Computed values

Crystal; Space group; Case; Functional; Remark; Computed energy gap [eV]; expt.
CrSn2; I4/mmm; -; HSE06; -; 0.50; -
orthorhombic In₃AlNSb₃; Amm2; -; r²SCAN; -; 0.00; -
V2AgPd5; I4/mmm; -; PBEsol; not the ground state; 0.00; -
YGe2; P6/mmm; -; HSE06; -; 0.00; YGe2 (phase not stated): band gap = 0 eV (a metal, no gap)
monoclinic Tl₃TeBr; C2/m; -; PBEsol0; -; 1.30; -
hexagonal tungsten dinitride (WN₂); P6̄m2; under biaxial strain of -2.4% in the (101̄0) plane; HSE06; -; 1.51; -
rhombohedral BaB₂HfO₆; R3̄; -; rev-vdW-DF2; -; 4.84; -
Fe2CoIr6; P-31m; -; optB86b-vdW; -; 0.00; -